Simulation summary

Crystal	Symmetry	Case	Functional	Remark	Result
ZrAgCu	P-6m2	neutral Zr-on-Ag antisite, 36-atom cell	PBEsol	-	density of states within about 0.4 eV of the Fermi level 0.690 states/eV per atom
rhombohedral NiIn₂GeO₆	R3	-	HSE06	-	calculated widest gap near the Fermi level 3.212 eV; calculated gap between filled and empty levels 3.212 eV; largest spin moment on one atom 1.746 μB
tetragonal ScRuPtSn	I4̄m2	neutral Sc-on-Sn antisite (ScSn), 32-atom host supercell	HSE06	-	density of states within about 0.4 eV of the Fermi level 0.214 states/eV per atom
PdAu₂Cu₂Zn₂	-	(001) film, about 12 Å thick, orientation given in the ordered crystal's axes, with silver in place of the outermost gold	PBEsol	doubtful	density of states within about 0.2 eV of the Fermi level 0.289 states/eV per atom
tetragonal Zr₄NiGe	I422	(100) face, thickness t = 13.0 Å	HSE06	-	density of states within about 0.2 eV of the Fermi level 0.848 states/eV per atom
orthorhombic SnSi₄C₂Ge₃	Imm2	-	PET-MAD-S 1.6 (machine-learned potential)	without LO-TO splitting	highest zone-center phonon 712 cm-1
hexagonal Nb₄GeC₂Sb	P6̄m2	-	BEEF-vdW	-	calculated band gap 0.00 eV
monoclinic TaW₃S₅Se₃	Cm	neutral Se-on-W antisite (SeW) (site 2 of 3), 24-atom supercell, elemental reference states	LDA	doubtful: it includes the strain energy of another functional's geometry	formation energy 4.37 eV
tetragonal AgCu₅P	P4/mmm	O dopant on a P site (OP), substitution level 1/4	vdW-DF2	doubtful: it includes the strain energy of another functional's geometry	substitution energy -0.87 eV
trigonal Ga₂AlBP₄	P3m1	Se dopant on a P site (SeP) (next to 1 Al and 3 Ga), substitution level 1/16	mBEEF	doubtful: it includes the strain energy of another functional's geometry	substitution energy 1.00 eV
cubic Sc₄Ru₇Ge₆	Im3̄m	-	r2SCAN+SOC	-	density of states within about 0.4 eV of the Fermi level 0.706 states/eV per atom
BaVS₃	-	(110) film, thickness: approx. 11 Å	PBEsol	-	work function 3.44 eV
Ca2AlBiO6	P21/c	(010) surface, 8.4 Å film	r2SCAN+D3(BJ)-ATM	-	electron affinity 5.23 eV
CaLaCo4	F-43m	-	r2SCAN	-	lattice constant a 7.297 Å
tetragonal Na₃CoO₂	P4₂/mnm	(100) face, thickness t = 9.3 Å	r2SCAN	doubtful: the cells may be in different spin or electronic states, so their differences needn't come from the stated change	surface energy 0.52 J/m2
rhombohedral Ni₆Ga₈Al	R3̄	(101̄1) face, thickness t = 11.1 Å	r2SCAN	-	calculated band gap 0.00 eV
GaAl3N4	P-1	neutral Al vacancy (site 2 of 3), 32-atom cell	LDA	doubtful: the moment doesn't fit the electron count, so bands are partly filled on this k-mesh	net spin moment of the cell 1.212 μB; largest spin moment on one atom 0.192 μB
tetragonal SrTiO₃	I4/mcm	Br dopant on an O site (BrO) (6-fold site), substitution level 1/24	r2SCAN	-	lattice constant a 5.524 Å; lattice constant c 8.174 Å; mean distance from the doped site to its 2 nearest neighbours 2.434 Å; change in volume per atom 4.653 %
tetragonal Pt₈Ni	I4/mmm	(001) face, thickness t = 3.9 Å	MEAM (force field)	-	surface energy 2.20 J/m2
Zr2Au2In	P42/mnm	-	r2SCAN	-	density of states within about 0.4 eV of the Fermi level 0.561 states/eV per atom; shear modulus (Hill average) 59.97 GPa; Young's modulus (Hill average) 156.9 GPa; elastic constant C11 197.6 GPa; elastic constant C12 100.8 GPa; elastic constant C13 102.1 GPa
orthorhombic HoCoGe₂	Cmcm	-	PBEsol	-	volume 17.2 Å³/atom
monoclinic SrBiO₂Br	P2₁/m	(010) face, thickness t = 4.2 Å	PBEsol	-	ionization potential 5.92 eV
WAl5	P6322	Bi substituting for Al (site 3 of 3), 1 in 30	r2SCAN+SOC	-	density of states within about 0.4 eV of the Fermi level 0.223 states/eV per atom
monoclinic AuCuTeSe₃	P2₁/m	Bi dopant on a Te site (BiTe), substitution level 1/8	HSE06	doubtful: it includes the strain energy of another functional's geometry	substitution energy 1.01 eV